rev-vdW-DF2//r2SCAN+rVV10 gives the reaction [C6H17N2Si]* + Mo(NtBu)2(NMe2)2 → NMe2* + [C6H17N2Si]Mo(NtBu)2(NMe2)* (Mo(NtBu)2(NMe2)2 = bis(tert-butylimido)bis(dimethylamido)molybdenum) at a full inhibitor layer of bis(dimethylamino)dimethylsilane (bound by SiMe2(NMe2)2 → SiC6H17N2* + ½ H2; 2.0 per nm²) on bare Mo(110) (1.54 nm² cell) (remark: not checked against measurements) an adsorbed-product state energy with respect to the isolated reactants of 1.13 eV.
optB88-vdW//rev-vdW-DF2 predicts that the reaction Ru(dmpd)* + O* → Ru* + CH3C(CH2)CHC(CH3)CH2O* on Ru(0001) (dmpd: 2,4-dimethylpentadienyl) (remark: this method puts whole depositions too far uphill) has a surface reaction energy ΔE, each adsorbate in its own cell of 0.84 eV.
HSE06-D3(BJ)//r2SCAN+rVV10 predicts that the etch step (*O)3Si(CH3) + H2O(g) → (*O)2Si(CH3)(OH) + *OH (H2O breaking the Si-O back bond) on a-SiO2 with 4.1 Si-CH3 groups/nm² (Si site, reactant r(Si-O) = 1.62, 1.64, 1.67 Å and r(Si-C) = 1.85 Å, rupture of the 1.62 Å bond, A_cell = 1.45 nm²) (remark: not checked against measurements; may include the release of crowding strain; one patch of a glass that a learned potential made; one site of one small amorphous model) has a relative energy of the product (separated reactants = 0) of 0.32 eV.